DFT results

ZnCd2S3 (space group Imm2, orthorhombic), interstitial Cd, at the defect's most favorable μ limit / r2SCAN with HSE06 band edges (remark: further charges may be stable) / formation energy ΔEf with the Fermi level at the center of the bandgap 0.91 eV
ScGeSbO6 (space group P42nm), Al on Ge's site, in the growth that favours it most / r2SCAN with HSE06 band edges (remark: further charges may be stable) / formation energy ΔEf with the Fermi level at the center of the bandgap 0.57 eV
high-pressure clinoenstatite (MgSiO3) (space group C2/c), N on O's site, site 8f at 0.15 0.44 0.58, in the growth that favours it most / r2SCAN with HSE06 band edges (remark: further charges may be stable) / formation energy ΔEf with the Fermi level at the center of the bandgap 1.47 eV
barium zirconate (space group I4/mcm, tetragonal), Ba-on-Zr antisite, at the defect's most favorable μ limit / r2SCAN with HSE06 band edges / formation energy ΔEf with the Fermi level at the center of the bandgap 2.55 eV